Calculated properties

RPBE ΔSCF on r²SCAN+rVV10 geometries predicts that a Cl atom (bonded to Mo, and to 2 Ni of the surface) of intact adsorbed MoCl5 on clean NiSi(010) (Pnma setting, b the shortest axis) (coverage 0.89 per nm²) (remark: its lab check passed, but had no case like this; the thin slab distorts; the surface is metastable, as it has a lower form; partly dissociated, with a bond stretched by over 18%; at best metastable, as a reacted form is lower) has a core-level Cl 2p3/2 binding energy (from the Fermi level, calibrated to one measured line) of 198.24 eV.
DD-PBE0 predicts that self-trapped holes (a peroxide at charge +2) in amorphous Ga-Zn oxide (Ga:Zn = 1:1) (on atoms within a few Å of an O site at the top of the valence band, originally bonded to Zn at 1.91 Å, Zn at 1.99 Å, Zn at 2.02 Å, Zn at 2.05 Å, Fermi level at the conduction band minimum, against the perfect film) (remark: a learned potential made the glass; not checked against measurements, and a related check on crystals missed; one site in one model) has a formation energy (charge +2) of 5.97 eV.